KLiSO4 (P63) by r2SCAN meta-GGA => powder d 0.46 pm/V, largest d with pump and harmonic polarised alike 0.72 pm/V, Miller ratio 0.278 pm/V
banalsite (Na2BaAl4Si4O16) (Iba2) by r2SCAN meta-GGA => rms displacement at 298 K (Na, a) 0.135 Å, rms displacement at 298 K (Na, b) 0.107 Å, rms displacement at 298 K (Na, c) 0.120 Å, rms displacement at 298 K (Ba, a) 0.102 Å, rms displacement at 298 K (Ba, b) 0.075 Å, rms displacement at 298 K (Ba, c) 0.078 Å